r2SCAN+rVV10 gives AuSe₃ [Pnma] a volume-specific absorption cross-section σ_abs/V of a small sphere in H₂O (400–700 nm) of 13 μm²/μm³ and a volume-specific absorption cross-section σ_abs/V of a small sphere in H₂O (700–1350 nm) of 4.8 μm²/μm³.
r2SCAN+rVV10 gives Pb₃Ga₂I₈ [C2/m] a dNN(Pb–I) of 3.13 Å and a dNN(Ga–I) of 3.21 Å.
r²SCAN predicts that Eu₆PoO₁₂ [R3̄] has a mean Eu Bader volume of 15.3 Å3, a mean Po Bader volume of 12.2 Å3 and a mean O Bader volume of 14.7 Å3.
r²SCAN predicts that Y5W2C7 [Cmmm] has a L* of 71, an a* value of -3, a b* (CIELAB color) of -1 and a chroma C* of 3.
r²SCAN gives BaPb₂IF₅ [P4/nmm] a stiffness coefficient c11 of 63.7 GPa, a stiffness coefficient c12 of 35.7 GPa, a stiffness coefficient c13 of 29.5 GPa, a stiffness coefficient c33 of 45.7 GPa, a stiffness coefficient c44 of 13.7 GPa and a stiffness coefficient c66 of 34.2 GPa.
r²SCAN gives Y₃Mg [Immm] an Y 4d orbital occupancy per atom of 2.2 and an EF-referenced center of mass of the occupied Y 4d partial DOS of -0.89 eV.
r²SCAN gives LaYPd₂ [P2₁/m] a real part of the relative permittivity at 633 nm of 0.14 and an imaginary dielectric function ε2(633 nm) of 16.
HSE06 gives C10H8AgN2O10V4 [P-1] a calculated bandgap energy of 0.00 eV.